Computed values

Q: What does r2SCAN on HSE06 geometries give for Zn_{Sn}–Ta_{Sn} in rutile SnO2 (charge +1, spin 1, about C1 symmetry, nucleus: Sn with 6 O at 2.02 to 2.21 Å, 3.69 Å from the atom with the most spin) (remark: the isotropic part lacks core polarization)?
A: The ¹¹⁹Sn isotropic hyperfine parameter is 65.4 MHz and the ¹¹⁹Sn dipolar hyperfine coupling T (A∥ = a_iso + 2T) is 3.08 MHz.